First-principles data

1. LaAgOS (space group P4/nmm, tetragonal), neutral antisite silver on the sulfur sublattice (Ag_S), 32-site supercell, all Δμ = 0 relative to the elemental phases: DFT (PBEsol) energy of formation 3.27 eV
2. CdHgSeTe (space group P3m1, trigonal), neutral selenium vacancy (V_Se), 36-site supercell, all Δμ = 0 relative to the elemental phases: DFT (PBEsol) energy of formation 1.95 eV